First-principles data

compound	case	theory	remark	smallest-magnitude principal component of A(²⁷Al) [MHz]	intermediate-magnitude principal value of the ²⁷Al hyperfine tensor [MHz]	largest-magnitude principal value of the ²⁷Al hyperfine tensor [MHz]
alpha-aluminum oxide	complex formed by silicon replacing aluminum and carbon replacing aluminum (SiAl–CAl), charge +1, spin 1/2, about C3 symmetry, nucleus: Al with 6 O at 1.82 to 2.17 Å, 3.0 Å from the atom with the most spin, mean of 3 alike	HSE06 hybrid DFT	the isotropic part lacks core polarization	4.26	4.62	7.93